We ran DFT-PBE on a (110) slab of cubic NiCuAl (F-43m, cubic) (9.9 Å thick) and found that its density of states N(E) averaged over approximately E_F ± 0.2 eV is 0.491 states/eV per atom.
We ran DFT-PBE on a (010) slab of orthorhombic ReCoP (Pnma, orthorhombic) (5.7 Å thick) and found that its density of states N(E) averaged over approximately E_F ± 0.2 eV is 1.144 states/eV per atom.
When a (11-20) slab of rhombohedral TiCrC2 (R-3m, rhombohedral) (4.4 Å thick) is calculated with DFT-r2SCAN (remark: doubtful), the density of states N(E) averaged over approximately E_F ± 0.2 eV is 0.500 states/eV per atom.
We ran RPBE on a (11-20) slab of AlB2-type zirconium diboride (P6/mmm, hexagonal) (7.8 Å thick) (remark: doubtful: the k-mesh, or the interpolation on it, may be too coarse) and found that its density of states N(E) averaged over approximately E_F ± 0.2 eV is 0.403 states/eV per atom.
When a (010) slab of orthorhombic CoFe (Cmmm, orthorhombic) (8.0 Å thick) is calculated with RPBE, the density of states N(E) averaged over approximately E_F ± 0.2 eV is 0.821 states/eV per atom, the electron spin polarization in an energy window around E_F is -68.38 % and the largest local spin magnetic moment μ_spin is 2.873 μ_B.
We ran DFT-PBEsol on orthorhombic FeSnAs (Pmn21, orthorhombic) and found that its density of states N(E) averaged over approximately E_F ± 0.2 eV is 0.718 states/eV per atom.
When a (11-20) slab of scandium diboride (thickness: approx. 8 Å) is calculated with DFT-PBEsol (remark: doubtful), the density of states N(E) averaged over approximately E_F ± 0.2 eV is 0.355 states/eV per atom.
We ran DFT-PBEsol on BaTl2 (P63/mmc) (remark: doubtful) and found that its density of states N(E) averaged over approximately E_F ± 0.2 eV is 0.181 states/eV per atom.
When hexagonal actinium nitride (P63mc, hexagonal) is calculated with DFT-PBEsol, the density of states N(E) averaged over approximately E_F ± 0.2 eV is 0.075 states/eV per atom.
We ran revPBE on the (111) surface of Ru (Fm-3m) (8.7 Å film) and found that its density of states N(E) averaged over approximately E_F ± 0.2 eV is 1.620 states/eV per atom.
We ran DFT (LDA) on a nanosheet of trigonal niobium disulfide (P-3m1, trigonal) (number of layers: 3) and found that its density of states N(E) averaged over approximately E_F ± 0.2 eV is 0.558 states/eV per atom.
We ran DFT (LDA) on the (010) surface of Mo3Al (Immm) (8.8 Å film) and found that its density of states N(E) averaged over approximately E_F ± 0.2 eV is 0.864 states/eV per atom.
We ran DFT-PBEsol on the (001) surface of PtNi2 (P2/m) (6.3 Å film) and found that its density of states N(E) averaged over approximately E_F ± 0.2 eV is 1.717 states/eV per atom, its electron spin polarization in an energy window around E_F is -73.18 % and its largest local spin magnetic moment μ_spin is 0.853 μ_B.
We ran DFT (LDA) on a (110) slab of tetragonal Fe2CoNi (P4/mmm, tetragonal) (8.2 Å thick) and found that its density of states N(E) averaged over approximately E_F ± 0.2 eV is 0.883 states/eV per atom, its electron spin polarization in an energy window around E_F is -64.69 % and its largest local spin magnetic moment μ_spin is 2.902 μ_B.
We ran DFT-PBEsol on a (001) slab of monoclinic ordered NiGe0.5Si0.5 (P21/m, monoclinic) (5.7 Å thick) and found that its density of states N(E) averaged over approximately E_F ± 0.2 eV is 0.561 states/eV per atom.
We ran r²SCAN+rVV10 on a (001) slab of thorium monoantimonide (about 13 Å thick, with bismuth in place of the outermost antimony) and found that its density of states N(E) averaged over approximately E_F ± 0.2 eV is 0.636 states/eV per atom.